First-principles data

TaNbW2S8 (Pmm2), +3% biaxial strain in the (010) plane by PBE+D3(BJ) => longest Nb bond length in the first coordination shell 2.496 Å, εzz (z normal to the (010) plane) -0.701 %
NbTaO5 (Pmm2), +2% biaxial strain parallel to (100) by DFT-PBE => longest Nb bond length in the first coordination shell 2.283 Å, εzz (z normal to the (100) plane) -1.422 %
Cu2NbTi (Pmm2), P = 4 GPa by DFT-PBE => longest Nb bond length in the first coordination shell 2.800 Å, ΔV/V -2.848 %
Nb2ZrHfO8 (Pmm2), -0.5% biaxial strain parallel to (001) by DFT-PBEsol => longest Nb bond length in the first coordination shell 2.383 Å, εzz (z normal to the (001) plane) 0.307 %
ScGe2NbO6 (Amm2) by DFT-PBE => longest Nb bond length in the first coordination shell 2.020 Å
VNbO4 (Cmmm) by DFT-PBEsol => longest Nb bond length in the first coordination shell 1.999 Å
NbAsP (Cm), P = 12 GPa by DFT-PBEsol => longest Nb bond length in the first coordination shell 3.212 Å, ΔV/V -6.679 %
Nb6AsP5 (Imm2), uniaxial strain ε = +0.8% along [010] by DFT-PBEsol => longest Nb bond length in the first coordination shell 2.584 Å, ⟨ε⊥⟩ -0.259 %
ordered Ta0.25Nb0.75C (Pmmm), uniaxial strain ε = +3% along [001] by DFT-r2SCAN => longest Nb bond length in the first coordination shell 2.279 Å, ⟨ε⊥⟩ -0.741 %
ordered NbAs0.125P0.875 (C2), +0.75% biaxial strain parallel to (001) by DFT-PBE => longest Nb bond length in the first coordination shell 2.605 Å, εzz (z normal to the (001) plane) -0.311 %
Nb2Ti2CN3 (Pmmm) by DFT-PBEsol => longest Nb bond length in the first coordination shell 2.195 Å
Nb2O5 (Cmmm) by DFT-PBEsol => longest Nb bond length in the first coordination shell 2.213 Å
ZrNbP (Pnma), +1.2% biaxial strain in the (001) plane by DFT-PBEsol => longest Nb bond length in the first coordination shell 2.788 Å, εzz (z normal to the (001) plane) -0.724 %
Nb5O12 (C2), -0.8% biaxial strain parallel to (100) by DFT-PBE => longest Nb bond length in the first coordination shell 2.130 Å, εzz (z normal to the (100) plane) 0.799 %
W3NbCN3 (Cm), +3% biaxial strain parallel to (001) by DFT-PBE => longest Nb bond length in the first coordination shell 2.273 Å, εzz (z normal to the (001) plane) -1.637 %
Ru4Nb3Ti (Cmmm), uniaxial strain ε = +1% along [100] by DFT-PBE => longest Nb bond length in the first coordination shell 3.390 Å, ⟨ε⊥⟩ -0.354 %